Simulation summary

- 4H-SiC, vanadium substituting for Si neighboring F in an interstitial position, 4H polytype, charge +1, spin 1/2, on the quasi-cubic site of Si, about C1 symmetry, nucleus: V with 1 F at 1.85 Å, 4 C at 1.91 to 2.14 Å and 3 Si at 2.52 to 2.57 Å, part of the defect and with the most spin: PBEsol on HSE06 geometries (remark: not checked against measurements; the sign means little, as η is near 1) ⁵¹V nuclear quadrupole coupling constant (NQCC) -3.33 MHz